DFT results

| Crystal | Space group | Theory | Longitudinal sound velocity vl (polycrystalline) [km s⁻¹] | S-wave velocity of the polycrystalline material [km s⁻¹] | Debye temperature from elastic constants [K] |
|---|---|---|---|---|---|
| cubic Ta-Fe-Au compound TaFe₄Au | F-43m, #216 | MACE-MPA-0 (machine-learned potential) | 5.013 | 2.707 | 379.4 |